Simulation summary

Calculations on CoPt2 [I4/mmm] with r²SCAN yield a ρ_calc of 17.73 g/cm^3, an energy above the lowest-energy combination of other phases of -13 meV/atom, an E_coh per atom of 5.52 eV/atom and a DOS at the Fermi level of 0.63 per eV per atom. Calculations on the (100) surface plane of B19 WIr with r²SCAN yield an electron work function of 4.99 eV. Calculations on Y3Ge6N11 [P4bm] with HSE yield a magnetic moment of 0.00 Bohr magnetons per atom. With r²SCAN, we obtain for monoclinic AlNbO4 [C2/m] a ΔE_f of -3.09 eV/atom.